Relaxed structures from a DFT study of these cases:
- an O vacancy with added H near the interface of Al-doped HfO2/SiO2 on Si(001)
- an O vacancy near the interface of Al-doped HfO2/SiO2 on Si(001)

They can include metastable forms and reference structures, such as a clean host or a free molecule. Learned potentials proposed many of the starting structures, and made any amorphous part.

A periodic cell (Al4H5Hf30O129Si122, net moment 1 μB), relaxed in r2SCAN:
290
Lattice="10.8885 0 0 0 10.8885 0 1.0586 -0.7859 38.2747" pbc="T T T"
O 2.983 2.807 0.126
Si 9.401 9.204 0.277
Si 1.961 1.566 0.389
Si 9.962 4.258 0.447
Si 6.46 0.775 0.546
Si 1.228 6.515 0.508
Si 7.253 6.928 0.53
Si 4.109 3.857 0.646
Si 4.815 9.942 0.622
Si 0.235 2.624 1.659
Si 0.11 8.146 1.724
Si 8.323 10.789 1.679
Si 3.002 -0.026 1.769
Si 5.65 2.593 1.836
Si 2.882 5.443 1.819
Si 8.417 5.376 1.82
Si 5.695 8.135 1.807
Si 9.727 1.285 3.014
Si 1.564 9.483 3.039
Si 1.55 3.997 3.13
Si 7.032 4.001 3.119
Si 4.284 6.794 3.127
Si 4.272 1.31 3.239
Si 9.724 6.779 3.183
Si 7.066 9.446 3.191
Si 0.212 -0.044 4.415
Si 5.673 -0.067 4.523
Si 2.911 2.689 4.537
Si 8.41 2.653 4.451
Si 0.214 5.388 4.488
Si 5.66 5.396 4.454
Si 2.915 8.15 4.464
Si 8.387 8.106 4.564
Si 1.545 1.305 5.846
Si 7.042 1.32 5.838
Si 9.737 4.03 5.844
Si 4.308 4.056 5.839
Si 1.584 6.762 5.829
Si 9.774 9.495 5.835
Si 6.999 6.739 5.872
Si 4.281 9.478 5.863
Si 2.925 -0.036 7.217
Si 8.406 -0.037 7.183
Si 0.209 2.679 7.211
Si 5.672 2.689 7.188
Si 2.96 5.421 7.186
Si 8.378 5.386 7.221
Si 0.225 8.124 7.192
Si 5.642 8.114 7.22
Si 1.603 4.058 8.536
Si 7.035 9.502 8.537
Si 4.311 1.337 8.561
Si 9.738 1.313 8.565
Si 7.014 4.032 8.579
Si 4.291 6.757 8.585
Si 9.747 6.777 8.569
Si 1.562 9.48 8.568
Si 5.699 -0.018 9.909
Si 11.084 -0.05 9.928
Si 2.951 2.709 9.917
Si 8.376 2.659 9.919
Si 5.661 5.402 9.938
Si 11.151 5.422 9.901
Si 2.926 8.13 9.917
Si 8.374 8.154 9.921
Si 1.579 1.323 11.24
Si 9.782 4.027 11.198
Si 4.318 9.495 11.217
Si 7.045 1.32 11.335
Si 4.31 4.05 11.315
Si 1.591 6.787 11.315
Si 7.008 6.798 11.277
Si 9.707 9.514 11.325
Si 8.459 5.421 12.51
Si 2.994 -0.011 12.551
Si 11.091 2.661 12.594
Si 5.603 8.153 12.642
Si 5.689 2.697 12.679
Si 2.983 5.445 12.679
Si 11.09 8.157 12.653
Si 8.363 -0.038 12.764
Si 1.578 4.046 13.908
Si 7.092 4.143 13.909
Si 1.629 9.537 13.909
Si 4.319 1.306 14.002
Si 9.729 6.767 13.976
Si 9.758 1.357 14.091
Si 4.305 6.791 14.125
Si 6.926 9.479 14.085
Si 0.635 0.28 15.248
Si 2.777 2.55 15.231
Si 10.92 5.178 15.238
Si 6.253 5.924 15.186
Si 7.906 7.653 15.156
Si 8.626 3.058 15.296
Si 3.022 8.358 15.381
Si 5.274 10.562 15.429
O 1.669 1.444 15.738
O 9.789 4.117 15.75
O 4.149 9.443 15.861
H 3.392 3.188 16.421
O 0.772 5.693 16.594
H 8.241 7.935 16.575
O 7.893 2.648 16.697
O 6.198 5.424 16.747
O 2.202 7.865 16.72
O 11.225 10.401 16.665
O 5.725 0.321 16.842
Si 1.213 6.895 17.565
O 9.876 1.438 17.849
Si 10.52 -0.015 18.018
Si 8.413 2.082 18.12
O 10.744 7.598 18.119
O 4.131 5.052 18.228
Si 5.655 5.572 18.244
O 9.335 9.795 18.293
Si 6.019 0.153 18.433
O 7.34 1.05 18.683
O 6.423 9.512 18.748
O 5.672 7.09 18.777
O 1.947 6.338 18.885
Si 9.608 8.35 18.957
O 8.215 7.593 19.131
O 0.601 -0.102 19.348
O 8.621 3.178 19.282
O 6.53 4.691 19.254
O 4.809 0.626 19.378
Si 3.039 5.259 19.395
Si 6.687 8.12 19.486
O 2.318 3.829 19.661
Si 7.651 4.072 20.204
O 10.198 8.761 20.474
Si 10.74 10.361 20.725
O 8.675 5.206 20.793
O 3.75 5.78 20.755
O 9.504 0.552 20.855
H 0.839 2.359 21.108
Si 2.11 3.108 21.098
O 6.542 8.179 21.086
O 6.737 0.279 21.266
Hf 4.745 0.741 21.372
O 6.892 3.298 21.416
O 3.34 2.18 21.535
Si 8.206 0.41 21.822
O 0.615 10.044 22.095
O 3.847 10.093 22.091
O 1.941 4.344 22.187
O 1.94 7.628 22.202
Si 9.056 5.684 22.27
O 8.798 7.286 22.496
Al 7.459 8.459 22.504
Hf 3.137 6.184 22.574
O 8.594 9.855 22.567
O 10.636 5.725 22.706
Hf 10.915 8.148 22.654
O 8.156 1.393 23.131
O 5.261 1.541 23.341
O 8.15 4.787 23.275
Hf 6.774 2.942 23.374
O 4.292 7.511 23.541
Al 0.854 4.449 23.622
Hf 3.022 9.262 23.646
O 6.895 8.841 24.129
O 5.092 3.851 24.293
O 2.005 5.651 24.34
O 1.148 8.613 24.354
O 1.923 3.003 24.468
O 10.352 3.751 24.541
Hf 8.53 -0.336 24.626
O 2.758 0.279 24.611
O 10.311 0.499 24.609
Hf 3.787 2.116 24.708
Hf 8.728 5.027 25.269
O 6.931 6.106 25.315
Hf 5.589 7.841 25.324
Hf 11.17 2.038 25.385
O 7.476 3.363 25.355
O 4.023 9.193 25.469
O 7.551 0.81 25.796
O 10.194 6.247 25.75
O 4.322 6.243 26.007
Hf 10.895 8.154 25.988
Hf 5.693 4.65 26.139
O 9.224 9.34 26.08
Hf 2.502 5.276 26.21
O 4.411 1.259 26.44
O 3.818 3.732 26.612
Hf 2.962 -0.289 26.683
O 1.596 1.432 26.774
O 10.045 2.174 27.136
O 0.948 4.225 27.098
O 1.433 6.777 27.057
O 6.372 8.459 27.108
O 1.39 9.302 27.124
Hf 8.03 2.159 27.154
O 8.659 4.592 27.338
O 6.227 3.172 27.575
O 9.857 7.598 27.823
O 6.097 5.782 27.914
Hf 10.401 5.623 27.979
Hf 8.593 9.191 28.045
O 3.806 9.023 28.221
O 7.88 0.307 28.308
Hf 4.386 2.327 28.303
Hf 0.952 2.554 28.448
O 3.035 0.717 28.583
Hf 1.986 7.973 28.664
Hf 5.591 7.604 28.771
O 3.549 6.534 28.989
O 2.737 3.348 29.086
O 10.134 9.904 29.066
Hf 7.073 4.634 29.207
O 7.938 2.758 29.422
O 10.82 4.052 29.438
O 7.58 8.191 29.423
O 5.375 0.874 29.475
O 11.574 6.585 29.605
O 5.182 3.817 29.82
O 8.87 5.687 29.805
Hf 3.822 -0.595 29.911
Hf 7.363 1.013 30.067
O 1.833 9.452 30.131
Hf 3.571 4.964 30.222
O 11.668 1.481 30.253
O 6.397 6.247 30.46
O 4.996 8.631 30.493
Hf 10.897 -0.453 30.731
Al 8.033 7.025 30.788
Hf 10.876 5.319 31.02
O 8.871 0.157 31.13
O 1.924 4.821 31.428
O 3.773 -0.086 31.798
O 6.517 0.276 31.822
O 3.996 6.117 31.805
Al 1.173 2.177 31.869
O 7.435 8.21 32.039
O 9.427 6.584 32.057
O 10.051 9.142 32.23
O 10.835 3.441 32.337
Hf 5.378 7.607 32.281
O 11.781 7.048 32.522
O 11.425 0.643 32.608
O 2.711 2.46 32.617
Si 5.105 -0.006 32.667
Hf 7.935 9.995 32.747
Si 10.34 7.679 32.902
O 7.235 3.437 33.117
Hf 2.508 6.004 33.236
O 6.234 6.042 33.217
O 3.473 7.99 33.344
O 5.613 9.465 33.263
O 5.073 1.378 33.477
O 4.641 3.919 33.512
O 9.119 1.404 33.58
Si 3.894 2.479 33.697
Si 6.147 4.542 33.735
Si 10.65 0.924 34.012
Si 10.914 3.701 34.006
Si 8.255 2.712 34.181
O 1.027 4.9 34.198
O 9.379 3.843 34.538
O 10.077 7.959 34.499
O 11.371 2.239 34.628
O 7.581 -0.48 34.673
O 3.431 -0.441 34.659
Si 3.174 8.853 34.699
O 10.632 -0.365 34.962
O 3.445 5.856 34.988
O 1.596 8.612 34.981
O 3.466 2.114 35.233
O 6.576 4.563 35.281
O 7.449 2.048 35.402
Si 10.986 8.993 35.422
Si 7.042 0.522 35.827
Si 3.844 0.638 35.834
O 4.03 8.22 35.912
O 5.434 0.463 36.136
Si 3.891 6.644 36.305
Si 6.362 4.955 36.807
O 5.294 6.154 36.931
O 10.839 8.906 37.018
O 2.882 0.257 37.098
O 7.823 0.241 37.219
O 7.749 5.44 37.448
H 10.365 2.92 37.507
O 2.793 6.536 37.473
H 5.596 8.841 37.48
O 5.85 3.638 37.564
O 1.248 4.586 38.236
O 9.376 7.244 38.248

A periodic cell (Al4H5Hf30O129Si122, charge +1), relaxed in r2SCAN:
290
Lattice="10.8885 0 0 0 10.8885 0 1.0586 -0.7859 38.2747" pbc="T T T"
O 2.977 2.773 0.122
Si 9.389 9.167 0.285
Si 1.949 1.534 0.379
Si 6.444 0.741 0.545
Si 9.946 4.218 0.456
Si 1.205 6.477 0.522
Si 7.238 6.896 0.521
Si 4.803 9.904 0.627
Si 4.093 3.827 0.659
Si 0.218 2.578 1.664
Si 0.085 8.1 1.743
Si 8.301 10.746 1.688
Si 5.629 2.55 1.846
Si 8.39 5.332 1.82
Si 2.858 5.401 1.836
Si 5.678 8.09 1.813
Si 2.978 10.817 1.765
Si 9.709 1.236 3.027
Si 1.526 3.946 3.147
Si 7.012 3.953 3.133
Si 4.265 6.746 3.142
Si 1.545 9.436 3.053
Si 4.247 1.259 3.247
Si 9.694 6.726 3.199
Si 7.044 9.397 3.206
Si 0.185 10.787 4.434
Si 8.384 2.595 4.469
Si 0.182 5.329 4.507
Si 5.632 5.338 4.473
Si 2.889 8.094 4.484
Si 5.642 10.765 4.54
Si 2.883 2.629 4.556
Si 8.356 8.047 4.586
Si 1.517 1.242 5.871
Si 7.013 1.258 5.861
Si 4.279 3.993 5.863
Si 9.708 3.967 5.871
Si 1.554 6.7 5.851
Si 6.968 6.675 5.899
Si 4.253 9.418 5.889
Si 9.747 9.433 5.859
Si 2.889 -0.105 7.247
Si 8.372 -0.109 7.212
Si 5.637 2.619 7.217
Si 11.063 2.607 7.242
Si 2.922 5.349 7.215
Si 11.079 8.055 7.222
Si 8.342 5.314 7.252
Si 5.605 8.043 7.252
Si 9.703 1.238 8.601
Si 4.276 1.263 8.596
Si 1.568 3.979 8.573
Si 6.978 3.956 8.617
Si 4.25 6.683 8.62
Si 9.71 6.704 8.6
Si 1.527 9.407 8.605
Si 7.004 9.423 8.572
Si 5.659 -0.104 9.944
Si 11.105 5.341 9.934
Si 11.042 -0.131 9.97
Si 2.912 2.624 9.962
Si 8.332 2.57 9.963
Si 5.616 5.322 9.976
Si 2.883 8.05 9.963
Si 8.334 8.069 9.967
Si 9.735 3.947 11.236
Si 1.541 1.23 11.291
Si 6.959 6.711 11.326
Si 4.287 9.408 11.265
Si 7.002 1.218 11.384
Si 4.273 3.965 11.362
Si 1.537 6.703 11.356
Si 9.665 9.429 11.375
Si 2.958 -0.115 12.608
Si 11.041 2.579 12.628
Si 8.395 5.318 12.561
Si 5.645 2.595 12.727
Si 2.932 5.363 12.716
Si 5.563 8.067 12.709
Si 11.032 8.061 12.711
Si 8.306 -0.15 12.831
Si 1.528 3.963 13.942
Si 7.049 4.02 13.975
Si 9.638 6.678 14.027
Si 1.602 9.415 13.969
Si 4.277 1.211 14.063
Si 9.707 1.268 14.123
Si 4.251 6.699 14.174
Si 6.878 9.361 14.197
Si 0.598 0.194 15.236
Si 10.855 5.097 15.249
Si 2.725 2.468 15.268
Si 6.13 5.743 15.263
Si 7.81 7.492 15.286
Si 8.594 2.948 15.381
Si 2.994 8.252 15.486
Si 5.225 10.483 15.524
O 1.619 1.354 15.774
O 9.752 4.024 15.795
O 4.1 9.363 15.967
H 3.32 3.105 16.472
O 0.682 5.641 16.608
O 11.164 10.302 16.642
O 5.857 5.067 16.75
H 8.199 7.78 16.694
O 7.94 2.559 16.84
O 2.237 7.715 16.868
O 5.653 0.278 16.95
Si 1.149 6.775 17.627
Si 10.625 -0.053 18.04
O 10.011 1.427 17.962
Si 8.5 1.958 18.23
O 10.731 7.556 18.192
Si 5.579 5.27 18.308
O 9.442 9.8 18.444
Si 6.112 0.034 18.483
O 4.013 4.945 18.603
O 7.534 0.769 18.696
O 5.942 6.776 18.715
O 6.3 9.338 18.728
O 1.72 6.069 18.973
Si 9.699 8.364 19.099
O 6.35 4.213 19.245
O 0.846 -0.17 19.258
O 8.293 7.679 19.374
O 8.579 2.97 19.497
Si 6.669 7.973 19.504
O 5.143 0.694 19.609
Si 3.057 5.591 19.708
Si 7.485 3.837 20.31
H 1.826 2.267 20.358
O 3.745 6.744 20.582
O 10.455 8.766 20.577
Si 11.127 10.346 20.707
O 9.796 0.431 20.85
O 8.261 5.189 20.782
O 2.706 4.58 21.015
O 6.307 8.032 21.06
Si 2.243 3.049 21.527
O 7.133 -0.323 21.564
Hf 5.144 0.891 21.565
O 6.809 3.067 21.593
Si 8.616 0.244 21.91
O 1.075 10.23 22.042
Si 8.824 5.859 22.12
O 4.004 10.387 22.136
O 3.563 2.319 22.215
O 10.494 5.904 22.22
O 8.588 7.472 22.274
O 1.74 7.807 22.279
Al 7.241 8.754 22.324
Hf 3.17 6.562 22.46
O 1.04 3.344 22.561
Hf 10.671 8.155 22.748
O 9.147 9.862 22.907
O 8.482 1.444 22.978
Al 11.401 4.819 23.338
O 8.241 4.981 23.35
O 4.151 7.891 23.434
Hf 2.766 9.591 23.442
O 5.702 1.421 23.504
Hf 7.097 2.908 23.672
O 1.989 5.66 23.936
O 6.707 8.973 23.964
O 0.844 9.032 24.324
O 5.286 3.763 24.411
O 2.677 0.5 24.53
Hf 3.96 2.101 24.452
O 10.06 7.132 24.484
O 10.641 1.061 24.606
Hf 9.014 0.129 24.691
O 10.486 4.357 24.796
O 2.403 3.339 24.975
Hf 5.468 8.113 25.198
O 6.893 6.434 25.327
Hf 8.753 5.687 25.376
O 3.863 9.401 25.371
O 7.782 1.433 25.472
Hf 11.428 2.59 25.501
O 7.636 3.883 25.452
O 4.273 6.336 25.696
Hf 2.549 5.194 25.957
Hf 10.98 8.253 25.994
Hf 5.734 4.854 26.13
O 9.414 9.613 26.084
O 4.37 1.462 26.37
Hf 2.942 -0.108 26.614
O 1.561 1.458 26.812
O 1.316 6.733 26.898
O 3.954 4.159 26.991
O 9.54 7.091 27.026
Hf 8.208 2.597 27.096
O 1.058 4.207 27.124
O 6.396 8.648 27.061
O 1.459 9.338 27.114
O 10.173 2.324 27.204
O 8.81 4.667 27.363
O 6.293 3.313 27.549
O 6.187 5.923 27.899
Hf 8.432 9.259 27.878
O 7.943 0.312 28.143
Hf 10.573 5.524 28.066
O 3.866 9.08 28.161
Hf 4.451 2.472 28.261
Hf 1.08 2.474 28.543
O 3.048 0.83 28.563
Hf 2.055 8.003 28.596
Hf 5.614 7.717 28.733
O 3.592 6.62 28.959
O 10.104 9.455 29
O 2.785 3.338 29.212
Hf 7.086 4.727 29.226
O 7.995 2.823 29.348
O 7.621 8.191 29.342
O 5.435 0.911 29.352
O 10.925 4.043 29.499
O 11.541 6.658 29.519
Hf 3.854 -0.532 29.831
O 5.246 3.895 29.82
O 8.932 5.716 29.823
Hf 7.403 1.044 29.915
O 1.876 9.44 30.039
O 11.635 1.352 30.226
Hf 3.612 5.036 30.186
O 6.436 6.306 30.471
O 5.049 8.708 30.453
Hf 10.828 -0.593 30.633
Al 8.086 7.072 30.767
O 8.894 0.111 30.943
Hf 10.913 5.334 31.082
O 1.964 4.936 31.389
O 3.813 -0.003 31.705
O 6.571 0.41 31.736
Al 1.156 2.064 31.849
O 4.031 6.187 31.765
O 7.469 8.253 31.996
O 9.441 6.586 32.082
O 10.866 3.413 32.246
O 10.033 9.142 32.21
Hf 5.422 7.646 32.255
O 0.907 7.097 32.49
Si 5.148 0.095 32.569
O 11.393 0.547 32.561
O 2.678 2.455 32.578
Hf 7.912 10.059 32.706
Si 10.347 7.693 32.914
O 7.2 3.454 33.097
O 5.679 9.565 33.146
Hf 2.545 6.056 33.213
O 6.221 6.074 33.228
O 3.53 8.029 33.344
O 5.077 1.445 33.42
O 9.097 1.379 33.484
O 4.592 3.968 33.462
Si 3.867 2.509 33.658
Si 6.115 4.562 33.728
Si 10.925 3.681 33.923
Si 10.624 0.882 33.961
Si 8.244 2.704 34.121
O 1.013 4.908 34.078
O 9.388 3.825 34.437
O 11.366 2.211 34.529
O 10.09 7.963 34.501
O 7.587 -0.472 34.639
O 3.468 -0.425 34.631
Si 3.183 8.878 34.703
O 1.596 8.652 34.942
O 10.599 -0.363 34.964
O 3.401 5.882 34.985
O 3.459 2.129 35.193
O 6.517 4.534 35.276
O 7.497 2.038 35.374
Si 10.989 9.001 35.433
Si 7.056 0.523 35.816
Si 3.85 0.659 35.814
O 3.999 8.226 35.931
O 5.445 0.499 36.095
Si 3.858 6.646 36.321
Si 6.331 4.938 36.81
O 5.265 6.141 36.917
O 10.851 8.884 37.024
O 2.886 0.258 37.066
O 7.811 0.218 37.211
O 7.726 5.427 37.427
H 10.356 2.88 37.51
O 2.764 6.51 37.484
H 5.596 8.807 37.48
O 5.829 3.624 37.576
O 1.232 4.546 38.238
O 9.365 7.21 38.234
